{"compound": "α-cristobalite SiO2(101) with 4.9 single silanols per nm²", "system": "band of the rock of CH3 bonded to C (mixed with the C-C stretch of CH3 bonded to C; rock of CH2 bonded to C and N; the 2nd highest in wavenumber of 7 such; 6 modes per cell) at the reacting site after the step O-H* + Hf(NEt2)4 → O-Hf(NEt2)3* + HNEt2, 1.6 nm² cell", "method": "rev-vdW-DF2", "remark": "such values missed their lab check in r2SCAN+rVV10; the product may have lower forms", "harmonic wavenumber (intensity-weighted mean) [cm-1]": 1060}